* ZnPt3Ca2 in R-3m, neutral vacant Ca site, 24-atom cell: r2SCAN average DOS within approximately ±0.4 eV of the Fermi level 0.382 states/eV per atom
* CdAg2Ca5 in Fmmm, In replacing Ag, 1 in 8: PBEsol average DOS within approximately ±0.4 eV of the Fermi level 0.748 states/eV per atom
* GaB5P6 in P3m1, O replacing P (site 2 of 6), 16.7% O: SCAN average DOS within approximately ±0.4 eV of the Fermi level 0.123 states/eV per atom
* HfNb2Ga3 in P2/m: r2SCAN average DOS within approximately ±0.4 eV of the Fermi level 0.426 states/eV per atom
* Cu3Pd in P6_3/mmc, neutral interstitial H, 24-atom cell: r2SCAN average DOS within approximately ±0.4 eV of the Fermi level 0.284 states/eV per atom
* Ti4AuZnC2 in P-6m2: PBEsol average DOS within approximately ±0.4 eV of the Fermi level 0.712 states/eV per atom
* Al5IrHf in P4/mmm: HSE06 average DOS within approximately ±0.4 eV of the Fermi level 0.262 states/eV per atom
* InBa3Sb2O9 in P-3m1: PBEsol average DOS within approximately ±0.4 eV of the Fermi level 0.055 states/eV per atom, G_H 80.52 GPa, Hill-averaged Young's modulus 202.7 GPa, stiffness matrix element C11 246.1 GPa, stiffness matrix element C12 86.11 GPa, stiffness matrix element C13 88.62 GPa
* Co12MoNbTa2 in C2, neutral vacant Co site (site 3 of 6), 32-atom cell: PBEsol average DOS within approximately ±0.4 eV of the Fermi level 1.045 states/eV per atom
* In2Y6CO in Fm-3m, neutral C interstitial, 30-atom cell: PBEsol average DOS within approximately ±0.4 eV of the Fermi level 0.394 states/eV per atom
* Ni4RhSc in F-43m, neutral vacant Sc site, 24-atom cell: LDA average DOS within approximately ±0.4 eV of the Fermi level 1.787 states/eV per atom, spin polarization around the Fermi energy -18.05 %, total spin magnetic moment of the cell 5.803 Bohr magnetons, largest single-site spin moment (m_max) 0.344 Bohr magnetons
* Ta2Ba3NaO9 in P-3m1: HISS average DOS within approximately ±0.4 eV of the Fermi level 0.490 states/eV per atom
* Y2MgS3 in P-3m1: SCAN (remark: doubtful) average DOS within approximately ±0.4 eV of the Fermi level 0.236 states/eV per atom
* HfZrMoN3 in P63mc: HSE06 average DOS within approximately ±0.4 eV of the Fermi level 0.383 states/eV per atom
* Ni4PdV in F-43m: optB86b-vdW average DOS within approximately ±0.4 eV of the Fermi level 1.024 states/eV per atom
* HfRhSn in P-62c: HISS average DOS within approximately ±0.4 eV of the Fermi level 0.238 states/eV per atom
* Cu13Pd2 in P-1, neutral vacant Cu site (site 2 of 7), 30-atom cell: HSE06 average DOS within approximately ±0.4 eV of the Fermi level 0.232 states/eV per atom
* FeZr6As2 in P-62m, P replacing As, 1 in 6: PBEsol average DOS within approximately ±0.4 eV of the Fermi level 0.887 states/eV per atom
* Rh3CuAl2 in P4/mmm: SCAN average DOS within approximately ±0.4 eV of the Fermi level 0.547 states/eV per atom
* Pd4MgBa2Sb3 in P-4m2, neutral Sb on the Pd site (site 1 of 3), 40-atom cell: PBEsol average DOS within approximately ±0.4 eV of the Fermi level 0.431 states/eV per atom
* AlGaRh2Mn2Ti2 in P-4m2: r2SCAN (remark: doubtful: the cells may be in different spin or electronic states, so their differences needn't come from the stated change) average DOS within approximately ±0.4 eV of the Fermi level 0.906 states/eV per atom, spin polarization around the Fermi energy -30.83 %, largest single-site spin moment (m_max) 2.995 Bohr magnetons
* CrTiC in P-62m, B replacing C (9-fold site), 1 in 9: r2SCAN (remark: doubtful: the average over energy may be far from the value at the Fermi level itself, and can even change the other way) average DOS within approximately ±0.4 eV of the Fermi level 0.321 states/eV per atom
* Pt2PdSrO6 in Cmmm, neutral interstitial Cu, 30-atom cell: PBEsol average DOS within approximately ±0.4 eV of the Fermi level 0.267 states/eV per atom
* GaCuPdIr in F-43m, neutral vacant Pd site, 32-atom cell: HSE06 average DOS within approximately ±0.4 eV of the Fermi level 0.261 states/eV per atom
* Sn2NbS6, nanosheet: SOGGA average DOS within approximately ±0.4 eV of the Fermi level 0.239 states/eV per atom
* Cu2TiGe in P4/mmm: MS1 average DOS within approximately ±0.4 eV of the Fermi level 0.548 states/eV per atom
* Ga6ZnCa2 in C2/m, neutral Ga on the Zn site, 36-atom cell: HSE06 average DOS within approximately ±0.4 eV of the Fermi level 0.281 states/eV per atom
* famatinite (Cu3SbS4), Ga replacing Cu (site 2 of 2), 1 in 12: PBEsol average DOS within approximately ±0.4 eV of the Fermi level 0.379 states/eV per atom
* HfFeNiSi2 in I-4m2, Zn substituting for Si, 1 in 10: LDA average DOS within approximately ±0.4 eV of the Fermi level 0.637 states/eV per atom
* Ga2PAs in P-1: LDA average DOS within approximately ±0.4 eV of the Fermi level 0.389 states/eV per atom
* MoNb4Ta2C7 in R-3m: BEEF-vdW average DOS within approximately ±0.4 eV of the Fermi level 0.403 states/eV per atom
* CuPd3Y4 in Pmm2: PBEsol average DOS within approximately ±0.4 eV of the Fermi level 0.675 states/eV per atom